Computed values

[PBE] AgLiO (#139), starting from the I-4m2 structure: density = 5.291 g/cm3, average nearest-neighbor distance = 1.999 Å, a-axis length = 9.279 Å, lattice constant c = 3.815 Å, d_min(Ag–any atom) = 2.108 Å
[PBE] MgZnSSe (Pmm2), +2% uniaxial strain along [001], other dimensions held: CBM effective mass = 0.17 m_e